First-principles data

compound, system, functional, remark, ΔG at 25 °C from the lower to the upper of the two points defining the ωB97M-V barrier [kJ/mol]
the aqueous oxidation of the Si-Ge bond of SiH2(OH)-Ge(SiH3)3 (a cluster model of SiGe) by HO2⁻, "3 further explicit waters, etchant at 1 mol/L, multistep oxidation", B3LYP-D4/C-PCM, this method missed its lab check; ωB97M-V's barriers for Ge and SiGe are far above those from measured etch rates, 42.0